Within r²SCAN+U, monoclinic V3GaO9(100) (space group #15) (on: anion) is found to have a ΔE_H* (anion site) of -0.81 eV.
orthorhombic ruthenium dinitride (RuN2) (space group #58) was studied in DFT-PBEsol, where its total magnetic moment per atom equals 0.00 μB per atom.
monoclinic AlSrSiN3 (space group #9) was studied in DFT-HSE06, where its average volume per atom equals 12.2 A^3/atom.
orthorhombic IrNiZr (space group #74) was studied in DFT-r2SCAN, where its heat of formation equals -0.67 eV atom⁻¹.
Within DFT-r2SCAN, orthorhombic Sn2Mn3(011) (space group #62) is found to have an electron work function of 4.27 eV.
Within RPBE, tetragonal AlTh4Ge(110) (space group #97) (remark: on the second side of (110)) is found to have a dissociative adsorption barrier of gas-phase N2 (RPBE) of 0.00 eV.
Within DFT-r2SCAN, a neutral O vacancy in cubic Ru6Ba4O19 (space group #197) is found to have a M_tot(with vacancy) − M_tot(pristine) of 0.92 Bohr magnetons.
paralstonite barium calcium carbonate was studied in DFT-r2SCAN, where its calculated band gap equals 4.76 eV.
Within r²SCAN+rVV10, melilite-type ZnBa2Ge2OS6 is found to have a position of the hole polaron level relative to the valence band edge of 1.64 eV and an E_ST(h⁺) of 0.573 eV.
rhombohedral Zr2Mg (space group #166) was studied in r²SCAN+rVV10, where its mass density equals 4.91 g/cm^3, its E_hull (compound itself excluded from the hull) equals 63 meV atom⁻¹, its cohesive energy equals 4.54 eV atom⁻¹ and its density of states at the Fermi level equals 0.45 per eV per atom.
tetragonal CuCoZr4(301) (space group #97) was studied in DFT-r2SCAN, where its surface energy γ equals 1.91 J m-2.
monoclinic VNbO4 (space group #14) was studied in r²SCAN+U, where its mass density equals 5.31 g/cm^3 and its E_hull (compound itself excluded from the hull) equals 19 meV atom⁻¹.